Computed values

aqueous reaction in which ethaneperoxoic acid oxidizes Ge(OH)$_3$-H at its Ge–H bond, 3 further explicit waters, etchant at 1 mol/L, multistep oxidation; ωB97M-V/C-PCM//B3LYP-D4 (remark: this method missed its lab check; B3LYP-D4 and ωB97M-V disagree, so the saddle may be misplaced; probably too high, as this functional overestimates saddles with a long O-O bond; ωB97M-V's barriers for Ge and SiGe are far above those from measured etch rates); largest free energy barrier at 25 °C measured from the reactants or any preceding minimum: 137.6 kJ/mol; log10 of the pseudo-first-order Eyring rate constant per bond in s⁻¹ at 25 °C and 1 mol/L etchant: -11.3
the aqueous cleavage of the Si-O bond of Si(OH)2F-OSi(OH)3 (a cluster model of SiO2) by HF2⁻, 3 further explicit waters, etchant at 1 mol/L, associative path; r2SCAN-D4/SMD//B3LYP-D4 (remark: this method missed its lab check); largest free energy barrier at 25 °C measured from the reactants or any preceding minimum: 46.5 kJ/mol; log10 of the pseudo-first-order Eyring rate constant per bond in s⁻¹ at 25 °C and 1 mol/L etchant: 4.6
the aqueous cleavage of the Si-N bond of Si(NHSiH3)3-NH2 (a cluster model of silicon nitride) by HO2⁻ (keeping its O-O bond), 3 further explicit waters, etchant at 1 mol/L, associative path; ωB97M-V/C-PCM//B3LYP-D4 (remark: this method missed its lab check; ωB97M-V's Si-N barriers are far below those from measured etch rates); largest free energy barrier at 25 °C measured from the reactants or any preceding minimum: 57.1 kJ/mol; log10 of the pseudo-first-order Eyring rate constant per bond in s⁻¹ at 25 °C and 1 mol/L etchant: 2.8
aqueous-phase scission of the Si-C linkage by HF in the Si(OSiH$_3$)$_3$-CH$_3$ cluster representing a low-κ SiCOH dielectric, 3 further explicit waters, etchant at 1 mol/L, an alternative to the lowest path found, associative path; DLPNO-CCSD(T)/CBS//B3LYP-D4 plus ωB97M-V/SMD solvation (remark: this method missed its lab check); largest free energy barrier at 25 °C measured from the reactants or any preceding minimum: 191.4 kJ/mol
Si–N bond cleavage in SiH$_2$(NH$_2$)–NHSiH$_3$ (cluster model of H-rich nitride or polysilazane) by H$_3$PO$_4$ in aqueous solution, 3 further explicit waters, etchant at 1 mol/L, an alternative to the lowest path found, associative path; ωB97M-V/SMD//B3LYP-D4 (remark: this method missed its lab check; ωB97M-V's Si-N barriers are far below those from measured etch rates); largest free energy barrier at 25 °C measured from the reactants or any preceding minimum: 36.9 kJ/mol
H$_3$PO$_4$ attack on a Si(OH)$_3$-OSiH$_3$ cluster representing SiO$_2$ with Si–O bond rupture in aqueous medium, 3 further explicit waters, etchant at 1 mol/L, an alternative to the lowest path found, associative path; PBE0-D3(BJ)/SMD//B3LYP-D4 (remark: this method missed its lab check); largest free energy barrier at 25 °C measured from the reactants or any preceding minimum: 81.1 kJ/mol
aqueous oxidation of the Si-Si bond of SiH2-SiH2 in the ring SiH2(SiH2)4 (a cluster model of amorphous silicon) by HO2⁻, 3 further explicit waters, etchant at 1 mol/L, an alternative to the lowest path found, multistep oxidation; LC-ωPBE-D3(BJ)/SMD//B3LYP-D4 (remark: this method missed its lab check); largest free energy barrier at 25 °C measured from the reactants or any preceding minimum: 79.9 kJ/mol
the aqueous oxidation of the Si-Ge bond of Si(GeH3)2F-GeH3 (a cluster model of SiGe) by H2O2, 3 further explicit waters, etchant at 1 mol/L, multistep oxidation; LC-ωPBE-D3(BJ)/SMD//B3LYP-D4 (remark: this method missed its lab check; ωB97M-V's barriers for Ge and SiGe are far above those from measured etch rates); largest free energy barrier at 25 °C measured from the reactants or any preceding minimum: 108.3 kJ/mol; log10 of the pseudo-first-order Eyring rate constant per bond in s⁻¹ at 25 °C and 1 mol/L etchant: -6.2
aqueous cleavage of the Ge-F bond of [GeF5-F]²⁻ by water (helped by HF), 3 further explicit waters, etchant at 1 mol/L, dissociative path; r2SCAN-D4/SMD//B3LYP-D4 (remark: this method missed its lab check; continuum solvation is poor at so high a charge); largest free energy barrier at 25 °C measured from the reactants or any preceding minimum: 76.9 kJ/mol; log10 of the pseudo-first-order Eyring rate constant per bond in s⁻¹ at 25 °C and 1 mol/L etchant: -0.7
H$_3$PO$_4$ attack on a Si(OSiH$_3$)F$_2$-OSiH$_3$ cluster representing SiO$_2$ with Si–O bond rupture in aqueous medium, 3 further explicit waters, etchant at 1 mol/L, associative path; PBE0-D3(BJ)/SMD//B3LYP-D4 (remark: this method missed its lab check); largest free energy barrier at 25 °C measured from the reactants or any preceding minimum: 60.1 kJ/mol; log10 of the pseudo-first-order Eyring rate constant per bond in s⁻¹ at 25 °C and 1 mol/L etchant: 2.3
HCl attack on an InF$_2$(H$_2$O)-OIn(OH)$_2$(H$_2$O) cluster representing In$_2$O$_3$ with In–O bond rupture in aqueous medium, 3 further explicit waters, etchant at 1 mol/L, its parts already together, an alternative to the lowest path found, a path on which the metal first binds the new group; ωB97M-V/SMD//B3LYP-D4 (remark: this method missed its lab check; the metal has fewer neighbors than in many solids, so may react far more easily than its film; the metal may hold too few waters; ωB97M-V's barriers on metals are below measured ones; forms with a further bridge, which can be much lower, were left out); largest free energy barrier at 25 °C measured from the reactants or any preceding minimum: 63.8 kJ/mol
aqueous reaction in which ethaneperoxoic acid oxidizes Si(OH)$_3$-H at its Si–H bond, 3 further explicit waters, etchant at 1 mol/L, multistep oxidation; ωB97M-V/C-PCM//B3LYP-D4 (remark: this method missed its lab check; probably too high, as this functional overestimates saddles with a long O-O bond); largest free energy barrier at 25 °C measured from the reactants or any preceding minimum: 111.2 kJ/mol; log10 of the pseudo-first-order Eyring rate constant per bond in s⁻¹ at 25 °C and 1 mol/L etchant: -6.7
Ga–As oxidation by H$_2$O$_2$(aq) in GaAs modeled as the Ga(OH)$_2$(H$_2$O)-AsH$_2$ cluster, no further explicit waters, etchant at 1 mol/L, an alternative to the lowest path found, multistep oxidation; LC-ωPBE-D3(BJ)/SMD//B3LYP-D4 (remark: this method missed its lab check; the metal has fewer neighbors than in many solids, so may react far more easily than its film; the metal may hold too few waters; ωB97M-V's barriers on metals are below measured ones); largest free energy barrier at 25 °C measured from the reactants or any preceding minimum: 145.3 kJ/mol
aqueous cleavage of the Si-N bond of Si(NH2)2F-NHSiH3 (a cluster model of silicon nitride) by H2O2 (keeping its O-O bond), 3 further explicit waters, etchant at 1 mol/L, an alternative to the lowest path found, associative path; LC-ωPBE-D3(BJ)/SMD//B3LYP-D4 (remark: this method missed its lab check; a structure keeps a stray imaginary mode; ωB97M-V's Si-N barriers are far below those from measured etch rates); largest free energy barrier at 25 °C measured from the reactants or any preceding minimum: 50.7 kJ/mol
the aqueous oxidation of the Si-H bond of Si(SiH3)2(OH)-H (a cluster model of silicon) by H2O2, 3 further explicit waters, etchant at 1 mol/L, an alternative to the lowest path found, one-step oxidation; ωB97M-V/SMD//B3LYP-D4 (remark: this method missed its lab check; probably too high, as this functional overestimates saddles with a long O-O bond); largest free energy barrier at 25 °C measured from the reactants or any preceding minimum: 166.4 kJ/mol
the aqueous cleavage of the Si-H bond of SiF3-H by OH⁻, 3 further explicit waters, etchant at 1 mol/L, an alternative to the lowest path found, associative path; DLPNO-CCSD(T)/CBS//B3LYP-D4 plus ωB97M-V/SMD solvation (remark: this method missed its lab check; rough, as a constrained structure stands in for a saddle); largest free energy barrier at 25 °C measured from the reactants or any preceding minimum: 109.8 kJ/mol